Simulation summary

Task: estimate the TASK result for Al-site Ga near the a-Al<sub>2</sub>O<sub>3</sub>/a-In<sub>3</sub>GaZn<sub>2</sub>O<sub>8</sub> interface (1.2 Å from interface 2 in a-Al<sub>2</sub>O<sub>3</sub>, coordinated by 4 O) (remark: one site in one model; shallow levels aren't counted).
Answer: stable charge across the gap of amorphous In3GaZn2O8 0.00 e